Computed values

Formula & System & Method & Remark & Result \\
\hline
porous organosilica glass (SiCOH) with Me/Si = 2/3 (simulation cell: Si$_{27}$C$_{18}$O$_{45}$H$_{54}$) & reaction Si-O + HBr → Si-Br + H-O of one molecule with one Si-O bond, scissile bond of 1.64 Å chosen to give a low-energy transition structure, attacked Si center bearing 3 O and 1 C, departing O 2-fold coordinated by Si with a bond angle of 133° & PBE0-D3(BJ) on r²SCAN+rVV10 geometries & the glass is a bond-switching model & calculated Γ-point band gap of the cell before the molecule is introduced 7.70 eV; calculated Γ-point band gap of the supercell in the pre-reaction complex 7.45 eV; calculated E$_{g}$ (Γ point, TS) 6.43 eV; calculated cell bandgap at the Γ point after the reaction 7.67 eV \\
gas-phase electron-impact dissociative ionization Zn(NH$_{2}$) + e⁻ → NH$_{2}$⁺ + Zn + 2e⁻ & - & r²SCAN-D4//ωB97X-D3(BJ) & not checked against measurements & thermochemical onset at 0 K 12.21 eV \\
α-quartz SiO2(0001) with 9.7 geminal silanols per nm² & C atom (bonded to 3 H and Al; one of 2 alike) of intact adsorbed AlMe2Cl, coverage 0.70 per nm² & PBEsol ΔSCF on r²SCAN+rVV10 geometries & its lab check passed, but had no case like this & C 1s core-level binding energy (CLBE, from the surface's pre-adsorption vacuum level, aligned to one measured peak) 288.60 eV \\
bare Ru(0001) & reaction [C2H5S]* + Ru(EtCp)2 → EtCp* + [C2H5S]Ru(EtCp) (Ru(EtCp)2 = bis(ethylcyclopentadienyl)ruthenium) at a full inhibitor layer of diethyl sulfide (bound by Et2S → C2H5S* + C2H5*; 2.5 per nm²), 1.57 nm² cell & r²SCAN+rVV10 & not checked against measurements; from a constrained structure, not a true saddle & saddle-point energy relative to the isolated reactants 1.59 eV; activation barrier relative to the adsorbed state 2.39 eV \\
surface step SiIOC(CH$_{3}$)(CHC(CH$_{3}$)(O))* → acac* + SiI* on the Co/Si-terminated CoSi(100) surface & acac: acetylacetonate & rev-vdW-DF2 & the saddle has no imaginary mode on a rigid slab; close to its periodic image, so may depend on the cell's size; the barrier may be too low, as DFT didn't follow the whole path & O-Si bond length in the transition state (breaking bond) 2.39 Å; transition-state net Bader charge of the adsorbate -1.03 e; E$_{ZPE}$(TS) − E$_{ZPE}$(IS) -0.03 eV \\
polar orthorhombic (Pca21) Hf0.5Zr0.5O2 with Sn on 6.25% of the cation sites & (001) film at +2% biaxial strain, one quasi-random Hf15Zr15Sn2O64 cell & r²SCAN+rVV10 & - & mean net Bader charge of Sn 2.58 e; mean net Bader charge of Hf 2.73 e; mean net Bader charge of Zr 2.70 e; mean net Bader charge of O -1.35 e \\
wurtzite Al0.75Sc0.25N with Ga on 16.7% of the cation sites & (0001) film at -3% biaxial strain, one quasi-random Al28Sc12Ga8N48 cell & r²SCAN+rVV10 & not checked against measurements & cell parameter a 3.131 Å; c-axis lattice parameter 5.190 Å \\
gas-phase DEA pathway of Mn(O$_{2}$CH)$_{2}$ with Mn(O$_{2}$CH)⁻ as the ionic fragment and O$_{2}$CH as the neutral fragment & - & PBE0-D3(BJ)//ωB97X-D3(BJ) & not checked against measurements & thermochemical onset at 0 K 3.94 eV \\
SiO$_{2}$ film on the Si(001) substrate in model 3 & O atom (bonded to 1 Si at 1.53 Å; 0.0 Å from the defect's centre; 5.5 Å into the amorphous SiO2 from the interface) at an O dangling bond (backed by one Si) (charge -1; 5.5 Å into the amorphous SiO2 from the interface) in a stack & HSE06 ΔSCF & atoms' shifts narrowly missed their lab check; one small model of the interface & ΔE$_{B}$(O 1s) relative to the same atom in the defect-free system -5.24 eV \\
amorphous In-Ga-Zn-O (In:Ga:Zn = 4:1:1) & O atom (neighbours In at 2.10 Å (which has 5 O), In at 2.19 Å (6 O), In at 2.27 Å (6 O), In at 2.33 Å (6 O)), melt-quench model no. 2, without defects, 1 eV smearing, energy calibration from the experimental ZnO peak position & r²SCAN with a full core hole & such values missed their lab check; a learned potential made the glass & onset energy of the oxygen K-edge NEXAFS spectrum at the 0.25 Mb level 531.42 eV; O K-edge XAS centroid (528–548 eV) 538.15 eV; 1st peak energy in O K-XANES (of 2 peaks) 533.3 eV; O K-edge absorption peak energy (2nd of 2 peaks) 538.6 eV \\
B2 RhBe & - & r2SCAN & not checked against measurements & G/A (ballistic) across (001) 1.35 ×10¹⁵ S/m²; G/A (ballistic) across (110) 1.37 ×10¹⁵ S/m²; G/A (ballistic) across (111) 1.39 ×10¹⁵ S/m²; ballistic conductance per area, mean over all planes 1.37 ×10¹⁵ S/m² \\
zinc-blende gallium phosphide & vacancy on the phosphorus sublattice (VP), charge 0, spin 1/2, about Cs symmetry, nucleus: Ga with 4 P at 2.36 to 2.37 Å, 3.92 Å from the atom with the most spin, mean of 2 alike & HSE06 & this charge is never the stable one; the isotropic part lacks core polarization & smallest-magnitude principal value of the ⁶⁹Ga hyperfine tensor 55.3 MHz; middle principal value of A(⁶⁹Ga) by magnitude 56.2 MHz; ⁶⁹Ga principal hyperfine coupling constant (largest in magnitude) 66.3 MHz \\
ZB gallium arsenide & silicon on the arsenic site (SiAs), T$_{d}$ configuration in charge state -1 & RPBE at r²SCAN's lattice & - & average distance between the defect Si and its 4 neighbouring Ga atoms in a supercell of 64 lattice sites sampled at a single k-point 2.366 Å \\
conversion of HF and Ge(OH)$_{3}$(OGeH$_{3}$) to GeH$_{3}$(OH) and GeF(OH)$_{3}$ in an aqueous medium & undissociated species, c = 1 mol/L, pure H2O as implicit solvent only & DLPNO-CCSD(T)/CBS//B3LYP-D4 plus ωB97M-V/SMD solvation & checked against only a few measurements; the continuum hydrates HF too weakly & ΔG$_{rxn}$ at 25 °C -18.2 kJ mol⁻¹ \\
gas-phase reaction SiH2(SMe2) → SiH2 + Me2S & - & a collision-limit estimate on CCSD(T)//PBE0-D3(BJ) & not checked against measurements & log10(k∞,max/s⁻¹) at 200 °C 5.5; log10(k∞,max/s⁻¹) at 300 °C 7.5; log10(k∞,max/s⁻¹) at 400 °C 8.9 \\
Cd-doped polar orthorhombic ZrO$_{2}$ (Pca2₁) with Cd on 3.12% of cation sites and charge-compensating vacancies on 1.56% of O sites & σ = 0, one Zr$_{31}$CdO$_{63}$ SQS supercell, coherent polarization reversal with polar/spacer layer exchange & PBEsol & not checked against measurements & polarization switching barrier 41.5 meV per formula unit; reaction energy of polarization switching, E$_{final}$ − E$_{initial}$, without dopant rearrangement 16.5 meV per formula unit; P$_{s}$ along c (ΔP/2) 50.7 μC/cm2 \\